When monoclinic Cs3IBr in P21/m is calculated with r2SCAN+rVV10, the energy of formation is -1.47 eV/atom.

We ran r2SCAN meta-GGA on V6Rh12Zn in R-3 and found that its interband ε2 (0.5 eV) is 143, its interband ε2 (0.75 eV) is 95, its interband ε2 (1 eV) is 73, its interband ε2 (1.25 eV) is 62, its interband ε2 (1.5 eV) is 59 and its interband ε2 (2 eV) is 48.

When orthorhombic Ba2MnTe3 in Cmcm is calculated with r2SCAN+rVV10, the mean Bader basin volume (Ba) is 29.6 Å³, the mean Bader basin volume (Mn) is 17.2 Å³ and the mean Bader basin volume (Te) is 51.1 Å³.

We ran r2SCAN+rVV10 on tetragonal Ag2PoI4 in I4/m and found that its mean electron mass is 0.84 m_e.

When tetragonal FeIr3 in P4/mmm is calculated with r2SCAN meta-GGA, the absorption of a small sphere in water (400 to 700 nm) is 7.7 μm²/μm³ and the absorption of a small sphere in water (700 to 1350 nm) is 2.2 μm²/μm³.

We ran r2SCAN meta-GGA on monoclinic CaAg(CO3)2 in C2/c and found that its distance to the next valence band of its spin is 0.10 eV.

When tetragonal FeRh4PdGa2 in P4/mmm is calculated with r2SCAN meta-GGA, the states at the Fermi level per eV per atom of its element (Fe 3d) is 0.17, the states at the Fermi level per eV per atom of its element (Rh 4d) is 0.49, the states at the Fermi level per eV per atom of its element (Pd 4d) is 0.66, the states at the Fermi level per eV per atom of its element (Ga 4s) is 0.018 and the states at the Fermi level per eV per atom of its element (Ga 4p) is 0.11.

When TbAuAl in Pnma is calculated with r2SCAN meta-GGA, the energy of formation is -0.88 eV/atom.

We ran r2SCAN meta-GGA on Ba2Co2Ge2N in P-1 and found that its field gradient Vzz (Ba) is 5.93 ×10²¹ V/m², its field gradient's asymmetry (Ba) is 0.85, its quadrupole coupling size (Ba) is 33.8 MHz, its highest NQR line (Ba) is 18.8 MHz, its field gradient Vzz (Co) is 5.45 ×10²¹ V/m² and its field gradient's asymmetry (Co) is 0.50.

When TiAl5 in P6322 is calculated with r2SCAN meta-GGA, the plasma frequency is 4.05 eV, the rms Fermi velocity is 5.00 ×10⁵ m/s, the resistivity times mean free path is 16.5 ×10⁻¹⁶ Ω m², the lowest plasma frequency is 3.75 eV, the highest plasma frequency is 4.19 eV and the resistivity times mean free path along best axis is 15.6 ×10⁻¹⁶ Ω m².

When orthorhombic CsPtS2 in Cmcm is calculated with r2SCAN+rVV10, the energy of formation is -0.76 eV/atom.

When Ca4PtAg3 in P4/mmm is calculated with r2SCAN meta-GGA, the energy of formation is -0.46 eV/atom.

When cubic TaW in Pm-3m is calculated with r2SCAN meta-GGA, the elastic constant (C11) is 371 GPa, the elastic constant (C12) is 201 GPa and the elastic constant (C44) is 64.4 GPa.

When MgAuIn in P-62m is calculated with r2SCAN meta-GGA, the plasma frequency is 6.33 eV, the rms Fermi velocity is 9.58 ×10⁵ m/s, the resistivity times mean free path is 12.4 ×10⁻¹⁶ Ω m², the lowest plasma frequency is 6.19 eV, the highest plasma frequency is 6.61 eV and the resistivity times mean free path along best axis is 11.7 ×10⁻¹⁶ Ω m².

When Ag9Au2Sn in P4/mmm is calculated with r2SCAN meta-GGA, the volume is 17.8 Å³/atom.

We ran r2SCAN meta-GGA on hexagonal Y3Ni7B2 in P63/mmc and found that its colour CIELAB (L*) is 79, its colour CIELAB (a*) is 2, its colour CIELAB (b*) is 1 and its colour CIELAB (C*) is 3.